{"compound": "tetragonal Ti4PdZnGa10(101) slab", "space_group": "P4/mmm", "method": "RPBE", "ΔE_H (RPBE) [eV]": -0.09}
{"compound": "monoclinic LiBa2CaLaSi2N6", "space_group": "Cc", "method": "r²SCANh", "formation enthalpy [eV per atom]": -1.2}
{"compound": "rhombohedral KTaN2", "space_group": "R-3m", "method": "r²SCAN+rVV10", "bulk modulus K [GPa]": 146}
{"compound": "cubic Ge2Nb3Te5", "space_group": "Pm-3m", "method": "r2SCAN", "ρ_calc [g/cm^3]": 7.66, "energy above the convex hull of competing phases [meV atom⁻¹]": 217, "cohesive energy Ec [eV per atom]": 4.15, "DOS(EF) [per eV per atom]": 0.37}
{"compound": "tetragonal Mg2NiIn8(113) slab", "space_group": "P4/mmm", "system": "no spin", "method": "r2SCAN", "E_vac − EF [eV]": 3.9}
{"compound": "triclinic Lu7AgGe4O20", "space_group": "P1", "method": "r2SCAN", "formation enthalpy [eV per atom]": -2.8}
{"compound": "triclinic Y4Mg4ON2Se5BrF(20-3) slab", "space_group": "P-1", "method": "r²SCAN+rVV10", "ionization energy [eV]": 4.9}
{"compound": "orthorhombic HfSiAs(102) slab", "space_group": "Pnma", "method": "r2SCAN", "γ_surf [J/m2]": 1.4}
{"compound": "tetragonal WNi13Pd2Al4", "space_group": "P4/m", "method": "r2SCAN", "cell volume per atom [Å3/atom]": 12}
{"compound": "cubic cadmium pyrotantalate (Cd2Ta2O7)", "space_group": "Fd-3m", "system": "(331) facet", "method": "r2SCAN", "γ_surf [J/m2]": 1.4}
{"compound": "trigonal CsCu5O3", "space_group": "P-3m1", "method": "r²SCAN+U+rVV10", "magnetic moment [μB per atom]": 0.0}
{"compound": "Y3IrPd3", "space_group": "R-3", "system": "(4-3-11) surface", "method": "r2SCAN", "E_vac − EF [eV]": 3.5}
{"compound": "orthorhombic K40Cu7PO16Se8", "space_group": "Fmm2", "method": "r2SCAN", "cell volume per atom [Å3/atom]": 27}
{"compound": "triclinic Sr7AgPd8F48", "space_group": "P-1", "method": "r2SCAN", "ρ_calc [g/cm^3]": 4.38, "energy above the convex hull of competing phases [meV atom⁻¹]": 35, "cohesive energy Ec [eV per atom]": 3.79}
{"compound": "Ti2FeCo3GaGe", "space_group": "R3m", "method": "r2SCAN", "bulk modulus K [GPa]": 179}
{"compound": "monoclinic MgZnSi2N4", "space_group": "Pc", "system": "missing nitrogen atom", "method": "the study of a defect in DD-RSH-CAM (with r²SCAN's lattice and size correction)", "DD-RSH-CAM depth of the anion-vacancy donor level below the CBM [eV]": 1.76, "DD-RSH-CAM acceptor transition level of the defect relative to the valence band maximum [eV]": 4.89, "deepest defect level from the nearest band edge (DD-RSH-CAM) [eV]": 1.76}
{"compound": "Sc5CoGa2", "space_group": "Pbam", "system": "(100) surface", "method": "r2SCAN", "remark": "on (100), C next to Sc, H to Co and Sc", "dissociation barrier of adsorbed CH4 (r2SCAN) [eV]": 0.80, "dissociative adsorption barrier of gas-phase CH4 (r2SCAN) [eV]": 0.61, "adsorption energy ΔE_ads of CH4 dissociated into neighboring fragments, calculated with r2SCAN [eV]": -0.98, "r2SCAN TS energy for CH4 dissociation relative to the gas-phase molecule and clean surface [eV]": 0.61}
{"compound": "Nb3Al2C", "space_group": "P4132", "method": "r2SCAN", "ρ_calc [g/cm^3]": 6.41, "energy above the convex hull of competing phases [meV atom⁻¹]": -24, "cohesive energy Ec [eV per atom]": 6.24, "DOS(EF) [per eV per atom]": 0.29}
{"compound": "tetragonal Ta4ReC4", "space_group": "I4/m", "method": "r2SCAN", "formation enthalpy [eV per atom]": -0.5}
{"compound": "trigonal cuprous phosphate (Cu3PO4)", "space_group": "P-3m1", "method": "r²SCAN+rVV10", "formation enthalpy [eV per atom]": -1.3}
{"compound": "tetragonal Ni3Ru3Al4Te2", "space_group": "P-4m2", "method": "HSE06", "computed electronic band gap [eV]": 0.0}
{"compound": "Y3AlO6", "space_group": "P21/c", "method": "r2SCAN", "cell volume per atom [Å3/atom]": 12}
{"compound": "tetragonal V2W15In2", "space_group": "P4/mmm", "method": "r2SCAN", "maximum local moment m_max [Bohr magnetons]": 1.42, "magnetization [T]": 0.00, "absolute spin polarisation at the Fermi level [%]": 0.00, "ferromagnetic stabilization energy relative to the lowest competing magnetic order [meV per magnetic atom]": -4}
{"compound": "monoclinic Tl2ThTe3", "space_group": "C2/m", "method": "r²SCAN+rVV10", "bulk modulus K [GPa]": 31}